DFT results

LAK ΔSCF on r2SCAN geometries run on amorphous Ga-Zn-O with Ga:Zn = 2:1, Ga atom (with a share of the trapped electrons; neighbours O at 1.88 and 1.89 Å; nearest metal Ga at 2.59 Å; 4.17 Å from the defect) at interstitial H (charge -1; as a hydroxyl; nearest metals Ga at 2.2 Å, Ga at 2.2 Å, Zn at 2.4 Å, Ga at 2.9 Å and Ga at 3.1 Å) (remark: not checked against measurements; a learned potential made the glass; metals trap two of the electrons; without the cell's charged background, about 0.2 eV higher per unit of positive charge) finished: Ga 2p chemical shift in binding energy, referenced to the average of all Ga sites in the defect-free film = -0.25 eV